First-principles data

reduced-density amorphous InGaZnO4 (ρ = 4.75 g cm⁻³), Zn atom (neighbours O at 1.84, 1.85 and 1.93 Å; nearest metal In at 2.95 Å; 3.83 Å from the defect) at interstitial H (charge +1; as a hydroxyl; nearest metals In at 2.6 Å, In at 2.6 Å, Zn at 3.7 Å, Zn at 3.7 Å and Zn at 3.8 Å); r2SCAN meta-GGA (remark: such values missed their lab check; a learned potential made the glass); C_Q (e²qQ/h) of ⁶⁷Zn: 55.7 MHz; η_Q: 0.34